one-shot HSE06 on r²SCAN+rVV10 orbitals and geometries predicts that a Pca2_1 HfO2 (001) slab in vacuum (6 cation layers) (polar axis c, 1×2 cell, with 2 × (OH⁻ added on the positive face and H⁺ added on the negative face), doped with 1 Al for Hf and 1 F for O per 52 Å² cell, dopants in the outermost cation layer at the polarization's positive face) (remark: not checked against measurements) has a solution energy (taking up corundum and HF and giving off monoclinic HfO2 and H2O) of -1.159 eV per Al.
PBEsol on r²SCAN+rVV10 geometries predicts that a freestanding (101)-oriented tetragonal ZrO2 (P42/nmc) thin film with a thickness of 6 cation layers (planes indexed in a 3.6 Å × 3.6 Å × 5.2 Å cell, no surface passivation, 2 substitutional Al (Zr site, top cation layer) and 1 vacant O site per 45 Å² cell) (remark: not checked against measurements) has an energy of solution with corundum consumed and monoclinic ZrO2 released of 0.593 eV per Al and a ΔE_vac(doped) − ΔE_vac(undoped) with ΔE_vac taken as dopant-side face minus far face of 0.06 eV.